{"compound": "Cs2NaTbCl6", "space_group": "Fm-3m", "method": "PBEsol+SOC", "remark": "doubtful", "largest atomic spin magnetic moment [μ_B]": 5.720, "max. abs. orbital moment on a single atom [μ_B]": 1.335}
{"compound": "O7Si2TiY", "space_group": "C2", "method": "DFT (r2SCAN)", "largest atomic spin magnetic moment [μ_B]": 0.772}
{"compound": "CoY2Zn(110) slab", "space_group": "P4/mmm", "system": "4.8 Å slab", "method": "DFT (PBEsol)", "largest atomic spin magnetic moment [μ_B]": 0.000}
{"compound": "rock-salt tin monotelluride", "space_group": "Fm-3m", "system": "substitutional rhodium impurity at the tin site (Rh_Sn), substituted fraction x = 1/16", "method": "DFT (r2SCAN)", "largest atomic spin magnetic moment [μ_B]": 0.560}
{"compound": "β-BFO", "space_group": "Pnma", "method": "r2SCAN+rVV10", "remark": "not the ground state", "largest atomic spin magnetic moment [μ_B]": 4.071, "measured": "BiFeO3 (perovskite, R3c): ordered moment = 3.7 μB (for Fe, neutron diffraction)"}
{"compound": "fluorite americium(IV) oxide", "method": "M06-SX", "largest atomic spin magnetic moment [μ_B]": 5.197}
{"compound": "AuFe2Pd3(110) slab", "space_group": "P4/mmm", "system": "5.8 Å slab", "method": "DFT-LDA", "largest atomic spin magnetic moment [μ_B]": 3.287}
{"compound": "WFePd6", "space_group": "P4/mmm", "method": "hybrid DFT (HSE06)", "largest atomic spin magnetic moment [μ_B]": 3.720}
{"compound": "AuCoS2(10-10) slab", "space_group": "R-3m", "system": "4.8 Å slab", "method": "hybrid DFT (HSE06)", "remark": "doubtful", "largest atomic spin magnetic moment [μ_B]": 2.075}
{"compound": "RuAgBi2O6", "space_group": "R3", "method": "mTASK", "largest atomic spin magnetic moment [μ_B]": 2.063}
{"compound": "chalcopyrite copper aluminium diselenide", "system": "substitutional titanium impurity at the copper site (Ti_Cu), substituted fraction x = 1/10", "method": "r2SCAN50", "largest atomic spin magnetic moment [μ_B]": 1.673}
{"compound": "MnAu4Ag", "space_group": "P4/mmm", "system": "(101) surface, 9.4 Å film", "method": "BEEF-vdW", "remark": "not the ground state", "largest atomic spin magnetic moment [μ_B]": 4.081}
{"compound": "CuCr2Te4", "space_group": "I41/amd", "system": "Fe substituting for Cu, 1 in 4", "method": "DFT-LDA", "largest atomic spin magnetic moment [μ_B]": 3.248}
{"compound": "AgCl3Co", "space_group": "Cmc2_1", "system": "nanosheet, 1-layer-thick film", "method": "HISS", "remark": "not the ground state", "largest atomic spin magnetic moment [μ_B]": 2.691}
{"compound": "BaNiO8Se2", "space_group": "R-3", "method": "r2SCAN+rVV10", "largest atomic spin magnetic moment [μ_B]": 1.714}
{"compound": "1T-Li2NiO2", "method": "hybrid DFT (HSE06)", "largest atomic spin magnetic moment [μ_B]": 1.690}
{"compound": "Br6Cs2Np", "space_group": "Fm-3m", "method": "hybrid DFT (HSE06)", "largest atomic spin magnetic moment [μ_B]": 3.160}
{"compound": "AlCrF6(11-20) slab", "space_group": "R-3", "system": "7.4 Å slab", "method": "DFT (PBEsol)", "largest atomic spin magnetic moment [μ_B]": 2.493}
{"compound": "BF5Li2", "space_group": "Fddd", "system": "substitutional germanium impurity at the boron site (Ge_B), substituted fraction x = 1/4", "method": "DFT (PBEsol)", "remark": "doubtful: two programs disagree under PBEsol", "largest atomic spin magnetic moment [μ_B]": 0.132}
{"compound": "Ba12Ni4O15Si", "space_group": "C2", "method": "DFT (PBEsol)", "largest atomic spin magnetic moment [μ_B]": 1.253}
{"compound": "BiCuMnSe3(010) slab", "space_group": "P2_1/m", "system": "7.8 Å slab", "method": "DFT (PBEsol)", "remark": "not the ground state", "largest atomic spin magnetic moment [μ_B]": 4.148}
{"compound": "CuF6MgNa(11-20) slab", "space_group": "P312", "system": "7.7 Å slab", "method": "hybrid DFT (HSE06)", "remark": "doubtful: the run may have ended in a false, metastable or unconverged electronic or spin state", "largest atomic spin magnetic moment [μ_B]": 1.300}
{"compound": "GaMn3Pt12", "space_group": "P4/mmm", "method": "mTASK", "largest atomic spin magnetic moment [μ_B]": 4.373}
{"compound": "Cl7Mo2O2Tl", "space_group": "P-1", "method": "PBEsol+SOC", "largest atomic spin magnetic moment [μ_B]": 0.804, "max. abs. orbital moment on a single atom [μ_B]": 0.030}